Simulation summary

According to r²SCAN with semicore states, an O atom (bonded to 1 Ga and 2 Zn at 1.86 to 1.98 Å) in low-density non-crystalline InGaZnO₄ (mass density 5.53 g/cm³) (defect-free, quenched sample 5) (remark: such values missed their lab check; a learned potential made the glass) has a C_Q(¹⁷O) of 4.91 MHz.
According to r2SCAN, an O atom (neighbours In at 2.15 Å (which has 3 O), In at 2.17 Å (5 O), In at 2.19 Å (5 O), In at 2.37 Å (6 O); 2.45 Å from the defect) at an O vacancy (charge 0; the missing O was bonded to 3 In; nearest metals In at 1.5 Å, In at 1.9 Å, In at 2.6 Å, In at 3.0 Å and In at 3.5 Å) in amorphous In-Ga-Zn-O (In:Ga:Zn = 10:1:1) (remark: such values missed their lab check; a learned potential made the glass) has a C_Q(¹⁷O) of 1.69 MHz and a quadrupole asymmetry parameter η of 0.38.
At the r²SCAN with semicore states level, an O atom (bonded to 2 In and 2 Zn at 1.95 to 2.32 Å) in amorphous In-Ga-Zn-O (In:Ga:Zn = 4:2:3) (defect-free, quenched sample 5) (remark: such values missed their lab check; a learned potential made the glass) shows a C_Q(¹⁷O) of 1.87 MHz.
According to r2SCAN, an O atom (bonded to 3 In and 1 Zn; 3.76 Å from the defect) at interstitial H (charge -1; as H on metal; nearest metals Zn at 1.6 Å, Zn at 1.7 Å, Ga at 3.1 Å, In at 3.3 Å and In at 3.3 Å) in amorphous In-Ga-Zn-O (In:Ga:Zn = 3:1:2) (remark: such values missed their lab check; a learned potential made the glass; usually not the lowest form at this charge) has a C_Q(¹⁷O) of 1.41 MHz and a quadrupole asymmetry parameter η of 0.74.
According to HSE06 on r²SCAN geometries, an O atom (bonded to 3 Ga; 2.82 Å from the defect) at an O vacancy holding one H (charge -1; as H on metal; the missing O was bonded to 3 Ga; nearest metals Ga at 1.6 Å, Ga at 1.8 Å, Ga at 2.1 Å, Ga at 3.4 Å and Ga at 3.6 Å) in amorphous In-Ga-Zn oxide (In:Ga:Zn = 1:3:2) (remark: such values missed their lab check; a learned potential made the glass; metals trap two of the electrons, and in HSE06 such forms are almost never as stable as charge +1; the sign means little, as η is near 1) has a C_Q(¹⁷O) of -4.32 MHz.
According to HSE06 on r²SCAN geometries, an O atom (bonded to 2 In and 1 Ga at 1.84 to 2.19 Å) in amorphous In-Ga-Zn-O (In:Ga:Zn = 2:2:1) (defect-free, quenched sample 5) (remark: such values missed their lab check; a learned potential made the glass) has a C_Q(¹⁷O) of -3.40 MHz.
At the HSE06 on r²SCAN geometries level, an O atom (bonded to 3 In at 2.02 to 2.08 Å) in amorphous In-Ga oxide (In:Ga = 3:1) (defect-free, quenched sample 1) (remark: such values missed their lab check; a learned potential made the glass) shows a C_Q(¹⁷O) of 5.68 MHz.
According to HSE06 on r²SCAN geometries, an O atom (of a hydroxyl; neighbours In at 2.24 Å (which has 6 O), In at 2.25 Å (6 O), In at 2.46 Å (5 O); H at 0.972 Å; 0.97 Å from the defect) at an O vacancy holding two H (charge +2; as one H on metal and a hydroxyl; the missing O was bonded to 4 In; nearest metals In at 2.1 Å, In at 2.2 Å, In at 2.3 Å, In at 2.7 Å and In at 3.6 Å) in amorphous In-Ga-Zn-O (In:Ga:Zn = 4:1:1) (remark: such values missed their lab check; a learned potential made the glass; includes a lasting rearrangement of the glass) has a C_Q(¹⁷O) of -6.11 MHz and a quadrupole asymmetry parameter η of 0.46.
At the LAK on r²SCAN geometries level, an O atom (bonded to 1 In and 2 Ga; 3.24 Å from the defect) at interstitial H (charge +1; as a hydroxyl; nearest metals Ga at 2.4 Å, Ga at 2.5 Å, In at 2.5 Å, Ga at 2.8 Å and Ga at 2.9 Å) in amorphous In-Ga oxide (In:Ga = 1:5) (remark: such values missed their lab check; a learned potential made the glass) shows a C_Q(¹⁷O) of 4.66 MHz.
At the r2SCAN level, an O atom (bonded to 1 In, 2 Ga and 1 Zn; 3.01 Å from the defect) at an O vacancy holding one H (charge +1; as H on metal; the missing O was bonded to 1 Ga and 3 Zn; nearest metals Ga at 1.7 Å, Zn at 1.9 Å, Zn at 2.5 Å, Zn at 2.6 Å and Zn at 3.2 Å) in amorphous In-Ga-Zn oxide (In:Ga:Zn = 1:1:4) (remark: such values missed their lab check; a learned potential made the glass; includes a lasting rearrangement of the glass) shows a C_Q(¹⁷O) of 1.38 MHz and a quadrupole asymmetry parameter η of 0.86.
At the HSE06 on r²SCAN geometries level, an O atom (bonded to 3 In and 1 Zn; 2.43 Å from the defect) at an O vacancy holding one H (charge +1; as H on metal; the missing O was bonded to 3 In and 1 Zn; nearest metals In at 2.0 Å, In at 2.3 Å, In at 2.5 Å, Zn at 2.6 Å and Zn at 2.6 Å) in amorphous indium-zinc oxide (1:1 In:Zn) (remark: such values missed their lab check; a learned potential made the glass) shows a C_Q(¹⁷O) of -2.83 MHz.
At the LAK on r²SCAN geometries level, an O atom (bonded to 3 Ga; 3.76 Å from the defect) at an O vacancy holding one H (charge -1; as H on metal; the missing O was bonded to 3 Ga; nearest metals Ga at 1.7 Å, Ga at 1.9 Å, Ga at 2.2 Å, Ga at 2.7 Å and Ga at 3.2 Å) in amorphous-phase Ga₂O₃ (remark: such values missed their lab check; a learned potential made the glass; metals trap two of the electrons, and in HSE06 such forms are almost never as stable as charge +1) shows a C_Q(¹⁷O) of 5.77 MHz.
According to LAK on r²SCAN geometries, an O atom (neighbours Ga at 1.82 Å (which has 4 O), Zn at 1.92 Å (4 O), Zn at 1.93 Å (4 O); 2.99 Å from the defect) at an O vacancy (charge 0; the missing O was bonded to 4 Zn; nearest metals Zn at 1.5 Å, Zn at 1.5 Å, Zn at 1.8 Å, Ga at 2.9 Å and Zn at 3.0 Å) in amorphous gallium-zinc oxide (1:2 Ga:Zn) (remark: such values missed their lab check; a learned potential made the glass) has a C_Q(¹⁷O) of 3.96 MHz and a quadrupole asymmetry parameter η of 0.80.
According to LAK on r²SCAN geometries, an O atom (bonded to 1 In and 2 Ga at 1.85 to 2.11 Å) in amorphous indium-gallium oxide (1:1 In:Ga) (defect-free, quenched sample 2) (remark: such values missed their lab check; a learned potential made the glass) has a C_Q(¹⁷O) of 4.45 MHz.
At the LAK on r²SCAN geometries level, an O atom (bonded to 3 In and 1 Zn; to 2 In and 2 Zn without the defect; 2.75 Å from the defect) at an O vacancy holding two H (charge 0; as two H on metals; the missing O was bonded to 4 In and 1 Zn; nearest metals Zn at 1.7 Å, In at 2.4 Å, In at 2.6 Å, In at 2.7 Å and In at 2.7 Å) in amorphous In-Zn oxide (In:Zn = 5:1) (remark: such values missed their lab check; a learned potential made the glass) shows a C_Q(¹⁷O) of -2.02 MHz.
According to LAK on r²SCAN geometries, an O atom (bonded to 2 In and 1 Zn; 2.64 Å from the defect) at an O vacancy (charge 0; the missing O was bonded to 2 In and 2 Zn; nearest metals In at 1.6 Å, Zn at 1.8 Å, Zn at 2.1 Å, In at 2.3 Å and Ga at 3.7 Å) in amorphous In-Ga-Zn-O (In:Ga:Zn = 5:1:6) (remark: such values missed their lab check; a learned potential made the glass) has a C_Q(¹⁷O) of 4.97 MHz.
According to r2SCAN, an O atom (bonded to 1 Ga and 2 Zn at 1.80 to 1.95 Å) in amorphous gallium-zinc oxide (1:1 Ga:Zn) (defect-free, quenched sample 2) (remark: such values missed their lab check; a learned potential made the glass) has a C_Q(¹⁷O) of 4.29 MHz and a quadrupole asymmetry parameter η of 0.48.
According to r2SCAN, an O atom (bonded to 2 In and 1 Ga; 2.85 Å from the defect) at an O vacancy holding two H (charge 0; as two H on metals; the missing O was bonded to 1 In, 1 Ga and 2 Zn; nearest metals In at 1.9 Å, Ga at 2.0 Å, Zn at 2.1 Å, Zn at 2.2 Å and Zn at 3.6 Å) in amorphous In-Ga-Zn oxide (In:Ga:Zn = 2:1:1) (remark: such values missed their lab check; a learned potential made the glass) has a C_Q(¹⁷O) of 5.23 MHz and a quadrupole asymmetry parameter η of 0.63.
At the r2SCAN level, an O atom (bonded to 2 In and 1 Zn at 2.06 to 2.12 Å) in amorphous In-Ga-Zn-O (In:Ga:Zn = 2:1:2) (defect-free, quenched sample 1) (remark: such values missed their lab check; a learned potential made the glass) shows a C_Q(¹⁷O) of -3.00 MHz and a quadrupole asymmetry parameter η of 0.39.
At the r2SCAN level, an O atom (bonded to 3 In and 1 Zn at 2.07 to 2.24 Å) in amorphous In-Ga-Zn-O (In:Ga:Zn = 2:1:3) (defect-free, quenched sample 1) (remark: such values missed their lab check; a learned potential made the glass) shows a C_Q(¹⁷O) of 3.04 MHz and a quadrupole asymmetry parameter η of 0.64.
At the LAK on r²SCAN geometries level, an O atom (bonded to 1 In, 1 Ga and 1 Zn; 2.72 Å from the defect) at interstitial H (charge -1; as H on metal; nearest metals Ga at 1.6 Å, Zn at 2.0 Å, Zn at 2.1 Å, Zn at 3.2 Å and Zn at 3.3 Å) in amorphous In-Ga-Zn-O (In:Ga:Zn = 1:3:6) (remark: such values missed their lab check; a learned potential made the glass; usually not the lowest form at this charge) shows a C_Q(¹⁷O) of 3.62 MHz.
According to r2SCAN, an O atom (bonded to 4 Zn; 3.90 Å from the defect) at an O vacancy (charge 0; the missing O was bonded to 4 Zn; nearest metals Zn at 1.5 Å, Zn at 1.6 Å, Zn at 2.3 Å, Zn at 2.4 Å and Zn at 3.6 Å) in amorphous gallium-zinc oxide (1:5 Ga:Zn) (remark: such values missed their lab check; a learned potential made the glass) has a C_Q(¹⁷O) of -1.90 MHz and a quadrupole asymmetry parameter η of 0.52.
According to LAK on r²SCAN geometries, an O atom (bonded to 1 In and 2 Ga; 3.14 Å from the defect) at an O vacancy holding one H (charge +1; as H on metal; the missing O was bonded to 2 In and 1 Ga; nearest metals Ga at 1.9 Å, In at 2.0 Å, In at 2.1 Å, Ga at 3.4 Å and In at 3.6 Å) in amorphous indium-gallium oxide (2:1 In:Ga) (remark: such values missed their lab check; a learned potential made the glass) has a C_Q(¹⁷O) of 5.40 MHz.
According to r2SCAN, an O atom (bonded to 2 In and 2 Zn at 1.99 to 2.23 Å) (the higher in coupling of 2 such) in amorphous indium-zinc oxide (1:2 In:Zn) (defect-free, quenched sample 1) (remark: such values missed their lab check; a learned potential made the glass) has a C_Q(¹⁷O) of 2.58 MHz and a quadrupole asymmetry parameter η of 0.56.
According to r2SCAN, an O atom (bonded to 5 Zn at 2.04 to 2.13 Å) in amorphous indium-zinc oxide (1:5 In:Zn) (defect-free, quenched sample 1) (remark: such values missed their lab check; a learned potential made the glass) has a C_Q(¹⁷O) of 1.35 MHz and a quadrupole asymmetry parameter η of 0.20.
According to LAK on r²SCAN geometries, an O atom (bonded to 3 In; 3.27 Å from the defect) at an O vacancy (charge 0; the missing O was bonded to 3 In and 1 Zn; nearest metals In at 1.7 Å, In at 1.8 Å, In at 2.7 Å, Zn at 2.7 Å and In at 3.6 Å) in amorphous In-Ga-Zn-O (In:Ga:Zn = 5:1:3) (remark: such values missed their lab check; a learned potential made the glass) has a C_Q(¹⁷O) of 4.10 MHz.
According to r²SCAN with semicore states, an O atom (bonded to 2 In, 1 Ga and 1 Zn at 1.87 to 2.37 Å) in amorphous In-Ga-Zn-O (In:Ga:Zn = 3:1:1) (defect-free, quenched sample 3) (remark: such values missed their lab check; a learned potential made the glass) has a C_Q(¹⁷O) of 3.93 MHz.
At the LAK on r²SCAN geometries level, an O atom (bonded to 1 In and 3 Zn; 2.97 Å from the defect) at interstitial H (charge +1; as a hydroxyl; nearest metals Zn at 2.3 Å, Zn at 2.4 Å, Zn at 2.4 Å, Zn at 2.6 Å and Zn at 2.6 Å) in amorphous indium-zinc oxide (1:3 In:Zn) (remark: such values missed their lab check; a learned potential made the glass) shows a C_Q(¹⁷O) of 3.22 MHz.